First-principles data

compound; symmetry; system; functional; remark; result
trigonal PdTeSe; P3m1; -; r2SCAN; -; density of states N(E) averaged over approximately EF ± 0.4 eV 0.400 states/eV per atom
tantalum(IV) sulfide; -; 2D slab, two layers, parallel, S over a hollow; LDA (VWN); -; density of states N(E) averaged over approximately EF ± 0.2 eV 0.744 states/eV per atom
orthorhombic InGaPAs; Pmm2; -; PBE; -; enthalpy of formation -0.28 eV/atom
tetragonal TmFe2Ge2; I4/mmm; -; PBE; -; "a 3.922 Å; lattice constant c 10.55 Å; theoretical density 8.711 g/cm3; average distance from each atom to its closest neighbor 2.508 Å; mean bond length at the Ge site for 5-fold coordination 2.419 Å"
SrTl2; P63/mmc; -; LAK; doubtful: it includes the strain energy of another functional's geometry; enthalpy of formation -0.20 eV/atom
hexagonal LiCuSb; P63mc; -; PBEsol+D3(BJ); doubtful: it includes the strain energy of another functional's geometry; enthalpy of formation -0.29 eV/atom
CuAu-ordered InGaSb2; -; 1 + 1 superlattice; optB86b-vdW; -; volume per atom 32.4 Å³ per atom
SnGeSeS; Pm; 3 + 3 superlattice; PBE; -; volume per atom 24.5 Å³ per atom
BiSbSe3; -; 2D slab; r²SCAN+D3(BJ); -; computed band gap Eg 0.94 eV
ZrTi; P-3m1; 2 + 2 superlattice; PBEsol; -; volume per atom 19.6 Å³ per atom
orthorhombic Ba3SrBiSb; Imm2; 1 + 1 superlattice; r2SCAN; doubtful: it includes the strain energy of another functional's geometry; enthalpy of formation -1.01 eV/atom
molybdenum(IV) telluride; -; 2D slab, two layers, turned 180°, Te over Te; MS2; -; CBM depth below vacuum 3.88 eV